a Ge vacancy near the interface of Al2O3 on Ge(001), 3.3 Å into the Ge from interface 1, the upper (001) face of Ge against Al2O3, at a site bonded to 4 Ge
functional: HISS
remark: one site in one model; shallow levels aren't counted; includes a wider rearrangement of the stack; the defect moves or rebonds away from this site; its rebonding leaves an atom further out short of a bond; a charge may be bound only by the small cell
thermodynamically stable charge state with the Fermi level at the Ge valence band maximum: 0.00 e
stable charge q with the Fermi energy at the bottom of the Ge conduction band: -3 e

interstitial hydrogen near the interface between HfO2 and Ge(001), 7.0 Å into Ge from interface 1, upper Ge(001)/HfO2 interface, 2 Ge bonds at q = +1, 1 Ge bonds at q = -1
functional: TASK
remark: one site in one model; shallow levels aren't counted
thermodynamically stable charge state with the Fermi level at the Ge valence band maximum: 1 e
stable charge q with the Fermi energy at the bottom of the Ge conduction band: -1 e